Calculated properties

compound & case & theory & remark & result \\
\hline
InP (F-43m) with a substitutional selenium concentration of 1.2×10²¹ cm⁻³ (6.25% of the phosphorus sublattice) & periodic array of neutral dopants, at the undoped r2SCAN+rVV10 lattice, site symmetry -43m & r²SCAN & not checked against measurements & average first-shell distance around selenium 2.705 Å; Se displacement from the substitutional site 0.00 Å; mean undoped-host bond length at the substitution site 2.549 Å \\
Se-substituted InGaZnO$_{4}$ (R3m, 6.25% of the O sublattice, 3.1×10²¹ cm⁻³) & crystal with Ga and Zn in separate layers, periodic array of neutral dopants, site beside 1 Ga and 3 Zn, at the undoped r2SCAN lattice, site symmetry 3m & r²SCAN & not checked against measurements; another form is close in energy, and other methods may prefer it & average first-shell distance around selenium 2.280 Å; minimum nearest-neighbor bond length d$_{min}$ of Se 2.266 Å; longest Se nearest-neighbor bond length 2.320 Å; Se displacement from the substitutional site 0.22 Å; mean undoped-host bond length at the substitution site 1.988 Å; average relative change in lattice parameter for an unconstrained cell 1.661 % \\